First-principles data

Pb2TiZrO6 in P4/mmm by r2SCAN -> hole effective mass (harmonic mean over directions) 0.471 m₀
ordered Ge0.25Si0.75 in Cm, #8 by PBE -> hole effective mass (harmonic mean over directions) 0.189 m₀
Tl3ClBr2 in P-6m2, +2.4% biaxial strain in the (0001) plane, other dimensions held by PBEsol -> hole effective mass (harmonic mean over directions) 0.466 m₀
ScPb2NbO6 in Pmm2, #25 by r2SCAN (remark: doubtful) -> hole effective mass (harmonic mean over directions) 0.633 m₀
AlB5N6 in R32, #155, -0.8% uniaxial strain along [11-20] by GFN1-xTB (tight binding) (remark: doubtful: it relaxed to a cell whose proportions differ from the given one's by over 8%) -> hole effective mass (harmonic mean over directions) 2.912 m₀, energy difference ΔE with respect to the unstrained lattice -10.46 meV/atom, uniaxial stress (tension positive) 3.904 GPa
Ge3Si3N8 in C2, +4.5% biaxial strain in the (100) plane, other dimensions held by PBEsol (remark: doubtful) -> hole effective mass (harmonic mean over directions) 1.408 m₀
H4NF in P63mc, +1% biaxial strain in the (0001) plane, other dimensions held by r2SCAN (remark: doubtful) -> hole effective mass (harmonic mean over directions) 7.708 m₀
ordered In0.5Al0.5Sb in P-4m2, #115, -1% biaxial strain in the (110) plane by PBEsol -> hole effective mass (harmonic mean over directions) 0.084 m₀, energy difference ΔE with respect to the unstrained lattice 1.410 meV/atom, mean in-plane stress σ_∥ (positive = tensile) -0.706 GPa
WMoS4 in P-3m1, +1.5% biaxial strain in the (0001) plane, other dimensions held by PBE+D3(BJ) -> hole effective mass (harmonic mean over directions) 0.667 m₀, energy difference ΔE with respect to the unstrained lattice 6.587 meV/atom, mean in-plane stress σ_∥ (positive = tensile) 4.198 GPa
ordered In0.2Ga0.4Al0.4P in Imm2, #44, -1.2% biaxial strain in the (010) plane by vdW-DF-cx -> hole effective mass (harmonic mean over directions) 0.256 m₀, energy difference ΔE with respect to the unstrained lattice 3.198 meV/atom, mean in-plane stress σ_∥ (positive = tensile) -1.961 GPa
alpha-Bi2O3 in P21/c by r2SCAN -> hole effective mass (harmonic mean over directions) 1.192 m₀
ZrTi3O8 in P2, -0.8% uniaxial strain along [001] by r2SCAN -> hole effective mass (harmonic mean over directions) 2.189 m₀, energy difference ΔE with respect to the unstrained lattice 0.549 meV/atom, uniaxial stress (tension positive) -2.034 GPa